Calculated properties

1. (10-10) intermetallic Mg10CdPb surface [P-62m], film thickness 4.8 Å: PBEsol work function φ 3.6 eV
2. Ru2Al3 [I4/mmm], (001) surface, 14.4 Å film: PBE work function φ 3.3 eV
3. hafnium palladium silicide HfPdSi [Pnma], (001)-oriented surface, film thickness 11.3 Å: PBEsol work function φ 3.9 eV
4. copper zinc sulfide CuZnS2 [Pmc2_1], (010)-oriented surface, film thickness 19.5 Å: PBE work function φ 5.7 eV
5. zirconium platinum silicide ZrPtSi2 [Pmn2_1], (100)-oriented surface, film thickness 4.1 Å: LDA work function φ 4.7 eV
6. (010) Ti4CN3 surface [C2/m], film thickness 7.5 Å: r2SCAN work function φ 3.2 eV
7. (001) IrCoGeSi surface [P2_1], film thickness 9.6 Å: PBE work function φ 4.5 eV
8. CdI2-type ferrous iodide, isolated sheet, 4L: r2SCAN (remark: not the ground state) work function φ 5.0 eV
9. intermetallic HfSn2, (0001) slab, thickness ≈ 13 Å, Sb substituted for the outermost Sn: vdW-DF-C09 work function φ 4.2 eV
10. vanadium niobium oxide VNbO4 [I-4m2], (100)-oriented surface, film thickness 7.7 Å: PBE work function φ 4.4 eV
11. (11-20) WC-type niobium mononitride surface [P-6m2], film thickness 5.9 Å: PBE work function φ 4.0 eV; vs lab value: NbN (phase not stated): work function 3.92 eV
12. (010) intermetallic TiMo2 surface [Fmmm], film thickness 6.9 Å: r²SCAN+rVV10 work function φ 4.8 eV
13. ordered FeS0.5Se0.5 [P4mm], isolated sheet, 3L: LDA (remark: doubtful) work function φ 5.1 eV
14. palladium nickel silicide PdNiSi2 [Pmn2_1], (100)-oriented surface, film thickness 11.9 Å: r2SCAN work function φ 4.7 eV
15. (110) intermetallic AgNiAl surface [I4mm], film thickness 8.5 Å: optB88-vdW work function φ 4.6 eV
16. CaNiPI [R3m], isolated sheet, 1L nanosheet: PBE (remark: doubtful) work function φ 5.3 eV